Q: What does PBE+U give for a sheet of NiFI?
A: The magnetic moment per atom is 0.7 μB/atom.